Computed values

Crystal	Space group	Case	Method	Remark	Result
ordered Mg₀.₅Zn₀.₅S	P4̄m2	Ga substituting for Mg, 1-in-8 replacement	hybrid DFT (HSE06)	-	calculated largest energy gap near the Fermi level 2.750 eV; calculated energy separation between the highest filled and lowest empty states 0.372 eV; M_tot per cell 1 μB; maximum spin magnetic moment on a single atom 0.311 μB
Au3NbTe4	P-43m	Pb substituting for Au, 1 in 12	DFT (PBEsol)	-	energy of substitution 1.49 eV
CaSc₂MoO₆	R3	neutral Sc-on-Mo antisite, periodic cell with 40 atoms	hybrid DFT (HSE06)	-	calculated largest energy gap near the Fermi level 2.006 eV; M_tot per cell 5 μB
marcasite-type ruthenium dinitride	-	Cd substituting for Ru, 1-in-8 replacement	r2SCAN+SOC	-	D(E) averaged from about 0.4 eV below to about 0.4 eV above E_F 0.343 states/eV per atom
FeNiTi₂O₆	R3	-	DFT (PBEsol)	-	magnetic moment per atom 0.60 μ_B/atom
BaZnSe₂	Pnma	-	DFT (PBEsol)	without LO-TO splitting	highest phonon wavenumber at q = 0 (without LO–TO splitting) 260 cm^-1
Pd₇Cu	Fm3̄m	Fe substituting for Cu, 1-in-4 replacement	DFT (r2SCAN)	-	electron spin polarization in an energy window around E_F -34.50 %; maximum spin magnetic moment on a single atom 3.673 μB
Cd₂Zn₄S₅Se	Cm	neutral Se self-interstitial, periodic cell with 36 atoms	PBEsol+D3(BJ)	-	calculated largest energy gap near the Fermi level 0.842 eV; calculated energy separation between the highest filled and lowest empty states 0.842 eV
TiTaMn	I4mm	(100) facet, 10.6 Å slab	DFT (r2SCAN)	-	magnetic moment per atom 0.28 μ_B/atom
Gd₂SCl₄	C2/c	neutral Cl-on-S antisite, periodic cell with 28 atoms	DFT (PBEsol)	-	mean radial shift ⟨Δr⟩ of the defect's first neighbours (negative if inward) 0.092 Å; maximum atomic displacement in the host lattice 0.111 Å
zinc diarsenide (ZnAs₂)	P2₁/c	Pt substituting for Zn (site 2 of 2), 1-in-8 replacement	MS1	-	calculated energy separation between the highest filled and lowest empty states 0.000 eV
Mg₃RhAg	C2/c	Cd substituting for Mg (next to 2 Ag, 9 Mg and 3 Rh), 1-in-18 replacement	DFT (r2SCAN)	-	energy of substitution 0.16 eV
MnWO4	Cmcm	neutral W interstitial, 36-atom cell, from the pure elements	DFT (r2SCAN)	not the ground state	formation energy 5.17 eV
Na₂RuF₆	P3̄1m	-	DFT (r2SCAN)	-	unit-cell parameter a 5.410 Å; lattice constant c 4.641 Å
BaAuGa	P2₁3	neutral vacancy on the Ba sublattice, 24-atom cell, chemical potentials of the pure elements	PET-OMat-S (machine-learned potential)	-	formation energy 2.04 eV
AuAg₄In₇	Amm2	neutral vacancy on the Ag sublattice, periodic cell with 24 atoms	DFT (PBEsol)	-	D(E) averaged from about 0.4 eV below to about 0.4 eV above E_F 0.391 states/eV per atom
Ti₄TaAl₅	P2/m	(110) facet, 7.7 Å slab	r2SCAN+SOC	-	WF 3.85 eV
VNiGe	Pnma	(110) facet, 7.7 Å slab	r2SCAN+rVV10	-	D(E) averaged from about 0.2 eV below to about 0.2 eV above E_F 0.875 states/eV per atom
cubic triniobium tin	-	-	rev-vdW-DF2	-	D(E) averaged from about 0.4 eV below to about 0.4 eV above E_F 1.178 states/eV per atom
MgPd₇As₂Te₂	I4/mmm	S substituting for Te, 1-in-4 replacement	DFT (r2SCAN)	-	unit-cell parameter a 3.909 Å; lattice constant c 29.30 Å; doped-site bond distance d_avg, averaged over the 5 nearest neighbours 2.719 Å; atomic volume change ΔΩ/Ω_0 -1.917 %
Hf₃Zr₃In	P6₃/m	neutral Hf-on-In antisite, 28-atom cell, chemical potentials of the pure elements	r2SCAN+SOC	doubtful: it includes the strain energy of another functional's geometry	formation energy 0.63 eV
InGa3N2Sb2	R3m	(11-20) surface, 7.6 Å film	DFT (PBEsol)	-	IP 4.53 eV
BaPtZn	P6₃/mmc	Al substituting for Zn, Al doping level: 25%	DFT (PBEsol)	-	D(E) averaged from about 0.4 eV below to about 0.4 eV above E_F 0.520 states/eV per atom
BaZnTiSe₄	P4/nbm	-	DFT (PBEsol)	-	formation energy per atom -1.24 eV/atom
Ti₄CrGa₃	I4/mmm	(100) facet, 8.5 Å slab	hybrid DFT (HSE06)	-	D(E) averaged from about 0.2 eV below to about 0.2 eV above E_F 0.527 states/eV per atom
NbPtCu4	F-43m	Au substituting for Cu, 1 in 16	DFT (r2SCAN)	-	energy of substitution 0.59 eV
Cd₂Zn₄S₂TeSe₃	C2	-	Stillinger-Weber (force field)	-	Debye temperature from elastic constants 222.8 K
K₃InBr₄	I4/mmm	(100) facet, 6.5 Å slab	HSE03	-	IP 5.12 eV
MgCuSb	Cmc2₁	neutral Li in an interstitial position, 24-atom cell, chemical potentials of the pure elements	vdW-DF3-opt1	doubtful: it includes the strain energy of another functional's geometry	formation energy 0.16 eV
Ta₇Se₁₂	C2/m	2D sheet, 1-layer	rev-vdW-DF2	-	calculated electronic band gap 0.00 eV
Pd2InAl	P4/mmm	(110) surface, 17.3 Å film	hybrid DFT (HSE06)	doubtful: it includes the strain energy of another functional's geometry	γ_surf 1.13 J m⁻²
Ni₂Sn₃	-	(0001)-oriented film, thickness ~11 Å, Co replacing the outermost Ni atoms	DFT (r2SCAN)	doubtful	WF 3.91 eV